crystal  system  theory  remark  energy relative to the wurtzite-type (B4) structure [meV per formula unit]
magnesium and silicon co-doped zinc blende GaN, 25 at.% Mg and 25 at.% Si on the cation sublattice  cell and ions relaxed to zero stress, single Ga24Mg12Si12N48 SQS cell  r²SCAN  not checked against measurements  27.9
Gd-doped zinc-blende Ga0.75Sc0.25N (12.5% of cations replaced)  cell and ions relaxed to zero stress, single Ga30Sc12Gd6N48 SQS cell  r2SCAN+rVV10  not checked against measurements  72.1
h-BN-like Ga0.75Sc0.25N with 2.08% In substitution on the cation sublattice, layers constrained to be planar  cell and ions relaxed to zero stress, single Ga35Sc12InN48 SQS cell  r²SCAN  not checked against measurements  278.6
h-BN-like bulk AlN (layers kept flat) with 6.25% of the cations replaced by Be and 2.08% of the N atoms removed for charge compensation  cell and ions relaxed to zero stress, single Al45Be3N47 SQS cell  LDA  not checked against measurements  150.9
zinc blende GaN with B on 16.7% of the cation sites  stress-free, one quasi-random Ga40B8N48 cell  r2SCAN+rVV10  not checked against measurements  11.3
rock-salt AlN doped with 8.33 at.% B (cation basis)  cell and ions relaxed to zero stress, single Al44B4N48 SQS cell  r2SCAN+rVV10  this method missed its lab check  388.7
calcium and tantalum co-doped zinc blende AlN, 16.7 at.% Ca and 8.33 at.% Ta on the cation sublattice  cell and ions relaxed to zero stress, single Al36Ca8Ta4N48 SQS cell  GGA-PBEsol  not checked against measurements  110.2
rock-salt AlN doped with 37.5 at.% Sc (cation basis)  cell and ions relaxed to zero stress, single Al30Sc18N48 SQS cell  r2SCAN+rVV10  this method missed its lab check  74.3
zinc blende GaN with B on 4.17% of the cation sites  stress-free, one quasi-random Ga46B2N48 cell  HSE06 on r2SCAN+rVV10 geometries  not checked against measurements  16.0
rock-salt GaN doped with 8.33 at.% Dy (cation basis)  cell and ions relaxed to zero stress, single Ga44Dy4N48 SQS cell  HSE06 on r2SCAN+rVV10 geometries  the same calculation in r2SCAN+rVV10 missed its lab check  823.5
lithium and gallium co-doped zinc blende ZnO, 4.17 at.% Li and 4.17 at.% Ga on the cation sublattice  cell and ions relaxed to zero stress, single Zn44Li2Ga2O48 SQS cell  r²SCAN  not checked against measurements  25.7
B1-phase AlN with Si occupying 6.25% of the cation sites and 2.08% of the cation sites vacant for charge compensation  cell and ions relaxed to zero stress, single Al44Si3N48 SQS cell  HSE06 on r2SCAN+rVV10 geometries  the same calculation in r2SCAN+rVV10 missed its lab check  290.6
co-substituted layered hexagonal Al0.67Sc0.33N (no buckling allowed) with Mg at a cation fraction of 2.08% and O at an anion fraction of 2.08%  cell and ions relaxed to zero stress, single Al31Sc16MgN47O SQS cell  LDA  not checked against measurements  27.7
h-BN-like Ga0.75Sc0.25N with 8.33% Gd substitution on the cation sublattice, layers constrained to be planar  cell and ions relaxed to zero stress, single Ga32Sc12Gd4N48 SQS cell  HSE06 on r2SCAN+rVV10 geometries  not checked against measurements  236.8
Zn-Ta co-doped h-BN-like GaN (16.7% Zn, 8.33% Ta of cation sites), constrained to be planar  cell and ions relaxed to zero stress, single Ga36Zn8Ta4N48 SQS cell  r²SCAN  not checked against measurements  380.3
(Mg, Zr)-codoped GaN in the rocksalt structure (25% and 25% of cation sites, respectively)  cell and ions relaxed to zero stress, single Ga24Mg12Zr12N48 SQS cell  GGA-PBEsol  the same calculation in r2SCAN+rVV10 missed its lab check  174.9